Calculated properties

Within r2SCAN, MgCu2Ga3 in Immm is found to have a ρλ product along the least favorable axis of 16.5 ×10⁻¹⁶ Ω m².
Within r2SCAN, Mg14ZrCu in Amm2 is found to have a ρλ product along the least favorable axis of 30.6 ×10⁻¹⁶ Ω m².
Ga$_2$Ir$_2$Y in P4/nmm was studied in r2SCAN, where its ρλ product along the least favorable axis equals 26.0 ×10⁻¹⁶ Ω m².
Ba$_8$As$_2$P$_3$ in Cmmm was studied in r2SCAN+rVV10, where its ρλ product along the least favorable axis equals 173 ×10⁻¹⁶ Ω m² and its spin polarization of the current equals 87 %.
ZnNi$_3$Y$_2$Si$_4$ in P$\bar{4}$m2 was studied in r2SCAN, where its ρλ product along the least favorable axis equals 32.0 ×10⁻¹⁶ Ω m².
ZnAg$_2$Sr$_5$ in I4/mcm was studied in r2SCAN, where its ρλ product along the least favorable axis equals 39.0 ×10⁻¹⁶ Ω m² and its spin polarization of the current equals -11 %.
Within r2SCAN, La$_6$AsO$_{12}$ in R$\bar{3}$ is found to have a ρλ product along the least favorable axis of 96.8 ×10⁻¹⁶ Ω m² and a spin polarization of the current of -100 %.
Within r2SCAN, Hf3TiZn2 in P4/mmm is found to have a ρλ product along the least favorable axis of 42.5 ×10⁻¹⁶ Ω m².
Within r2SCAN, HfSc$_2$P in Cmcm is found to have a ρλ product along the least favorable axis of 98.7 ×10⁻¹⁶ Ω m².
Within r2SCAN, Zn$_3$CoSc$_4$ in P4/mmm is found to have a ρλ product along the least favorable axis of 28.0 ×10⁻¹⁶ Ω m².
Within r2SCAN, Am$_2$O$_2$Cl in P$\bar{3}$m1 is found to have a ρλ product along the least favorable axis of 43.8 ×10⁻¹⁶ Ω m² and a spin polarization of the current of 100 %.
Within r2SCAN, Bi$_3$Sc$_5$ in P6$_3$/mcm is found to have a ρλ product along the least favorable axis of 40.7 ×10⁻¹⁶ Ω m² and a spin polarization of the current of 35 %.